Q: What does r²SCAN give for ScSn$_2$ (I4$_1$/amd)?
A: The shear modulus is 40 GPa and the elastic modulus (E) is 100 GPa.

Task: estimate the r²SCAN result for RbY$_3$Pt$_8$ (R3m).
Answer: shear modulus 57 GPa and elastic modulus (E) 153 GPa

Task: estimate the r2SCAN+rVV10 result for Y$_4$N$_3$ (R$\bar{3}$m).
Answer: shear modulus 65 GPa and elastic modulus (E) 164 GPa

Q: What does r²SCAN give for Hf$_3$ZrC$_2$ (R$\bar{3}$m)?
A: The shear modulus is 79 GPa and the elastic modulus (E) is 201 GPa.